DFT results

compound  symmetry  system  theory  perpendicular strain ε_⊥ along the (110) normal [%]
chalcopyrite CdGeP2  I-42d  +1.6% biaxial strain in the (110) plane  DFT-HSE06  -0.998
AuCu₂Li  I4̄m2  +0.8% biaxial strain in the (110) plane  DFT-r2SCAN  -0.592
TaNbSn₄  I422  +4.5% biaxial strain in the (110) plane  DFT-r2SCAN  -2.498
MgPd₄Ag₄  I4/mmm  -1.5% biaxial strain in the (110) plane  DFT-r2SCAN  2.030